Computed values

With r²SCAN, we obtain for Zr5Co2Ni in I4/mcm, No. 140 an electrons per atom (filled shells, Zr 4d) of 3.1, a band centre from the Fermi level (filled shells, Zr 4d) of -1.94 eV, an electrons per atom (filled shells, Co 3d) of 7.9, a band centre from the Fermi level (filled shells, Co 3d) of -1.95 eV, an electrons per atom (filled shells, Ni 3d) of 8.7 and a band centre from the Fermi level (filled shells, Ni 3d) of -2.37 eV. With r²SCAN, we obtain for La6CoNiAg2 in R-3, No. 148 a plasma frequency of 2.47 eV, a rms Fermi velocity of 2.53 ×10⁵ m/s, a resistivity times mean free path of 22.3 ×10⁻¹⁶ Ω m², a lowest plasma frequency of 2.16 eV, a highest plasma frequency of 2.61 eV and a resistivity times mean free path along best axis of 20.3 ×10⁻¹⁶ Ω m².